Simulation summary

HSE predicts that the (010) face of BiBrO2Sr (space group P21/m) (8.5 Å thick) has a calculated Eg^dir of 4.282 eV.
HSE predicts that the (100) face of Ag3AsS4 (space group I-42m) (11.3 Å thick) has a calculated Eg^dir of 2.215 eV.